the (11-20) trigonal VHfNbC3 surface (P3m1, #156) (4.7 Å film) was studied in DFT (r2SCAN), where its γ_surf equals 3.47 J/m².
the (10-10) hexagonal Mg3Y3Ir2Au surface (P-62m, #189) (6.4 Å film) was studied in optB88-vdW (remark: doubtful: it includes the strain energy of another functional's geometry), where its γ_surf equals 1.34 J/m².
the (101) tetragonal SrYSe2F surface (P4/nmm, #129) (7.8 Å film) was studied in PET-OMat-S (machine-learned potential), where its γ_surf equals 0.50 J/m².
Within r2SCAN+rVV10, the (100) tetragonal CrSnO4 surface (I-4m2, #119) (7.6 Å film) (remark: doubtful: it includes the strain energy of another functional's geometry) is found to have a γ_surf of 1.06 J/m².
the (100) monoclinic NbW4 surface (C2/m, #12) (13.0 Å film) was studied in PET-OMAD-S (machine-learned potential), where its γ_surf equals 3.62 J/m².
the (101) L10 VIr surface (P4/mmm, #123) (4.4 Å film) was studied in MS-PBEl (remark: doubtful: it includes the strain energy of another functional's geometry), where its γ_surf equals 2.54 J/m².
Within hybrid DFT (HSE06), the (100) orthorhombic Co2NiAgAl4 surface (Cmmm, #65) (15.1 Å film) (remark: doubtful: it includes the strain energy of another functional's geometry) is found to have a γ_surf of 1.80 J/m².
Within DFT (PBEsol), the (100) orthorhombic LaPtGa2Al surface (Imm2, #44) (17.0 Å film) is found to have a γ_surf of 1.39 J/m².
A (010) slab of güggenite (MgCu2O3) (4.7 Å film) was studied in PET-OMat-S (machine-learned potential), where its γ_surf equals 1.36 J/m².
Within EAM (force field), the (0001) rhombohedral Ta2Co3Au2 surface (R-3m, #166) (19.9 Å film) is found to have a γ_surf of 0.70 J/m².
the (100) tetragonal Ti2RuB2 surface (P4/mbm, #127) (11.6 Å film) was studied in HISS (remark: doubtful: it includes the strain energy of another functional's geometry), where its γ_surf equals 4.21 J/m².
the (010) orthorhombic Ca3Zn4 surface (Immm, #71) (11.1 Å film) was studied in DFT (r2SCAN), where its γ_surf equals 0.86 J/m².